compound; symmetry; method; wavenumber of the lowest-lying optical phonon at the Brillouin zone centre (negative if imaginary) [cm^-1]
C12H4I4O2S4; No. 2; rVV10; 36.68
Ti4Ru3; No. 148; PET-OMat-S (machine-learned potential); 156.7